Calculated properties

Q: What does DFT (r2SCAN) give for Zr substituting for Lu in LuPtAl (Pnma) (1 in 8)?
A: The a-axis lattice constant is 6.732 Å, the lattice parameter b is 4.338 Å, the c is 7.629 Å, the average bond length at the dopant site (11 nearest neighbors) is 3.036 Å and the volumetric strain based on volume per atom is -0.731 %.

Q: What does DFT (r2SCAN) give for the (010) surface of MnNi5 (Cmmm) (15.7 Å film) (remark: doubtful)?
A: The work function φ is 4.63 eV.

Task: estimate the DFT-PBEsol result for a (10-11)-oriented surface of Ag4In (R-3m) (d_slab = 7.7 Å).
Answer: surface energy γ 0.78 J/m²

Task: estimate the DFT-PBEsol result for a (101)-oriented surface of PtAuSn4 (P4/mmm) (d_slab = 15.2 Å) (remark: doubtful).
Answer: electronic density of states near the Fermi level (within about 0.2 eV) 0.467 states/eV per atom